{"formula": "Pd6SnTeS", "sg": "I4mm", "xc": "DFT-r2SCAN", "heat of formation [eV per atom]": -0.42}
{"formula": "Hf4PtZn3", "sg": "Pmm2, no. 25", "xc": "DFT-r2SCAN", "heat of formation [eV per atom]": -0.44}
{"formula": "RhPd3", "sg": "Pm-3m, no. 221", "xc": "DFT-r2SCAN", "heat of formation [eV per atom]": 0.08}
{"formula": "Cs2Sb3O(PO4)3", "sg": "P-1, no. 2", "xc": "DFT-r2SCAN", "heat of formation [eV per atom]": -2.12}
{"formula": "LuYS3", "sg": "Cmcm, no. 63", "xc": "DFT-r2SCAN", "heat of formation [eV per atom]": -2.35}
{"formula": "V2FeRuSb2", "sg": "Pm, no. 6", "xc": "DFT-r2SCAN", "heat of formation [eV per atom]": -0.21}
{"formula": "Pd3InSn2", "sg": "P21/m, no. 11", "xc": "DFT-r2SCAN", "heat of formation [eV per atom]": -0.45}
{"formula": "La6SbAs2Te3", "sg": "C2/m, no. 12", "xc": "r²SCAN+rVV10", "heat of formation [eV per atom]": -1.84}